Computed values

We ran r²SCAN on LaLuV2O8 (P2/c) (2 + 2 superlattice) and found that its average nearest-neighbor distance around La (CN = 8) is 2.488 Å and its average nearest-neighbor distance around Lu (CN = 8) is 2.360 Å.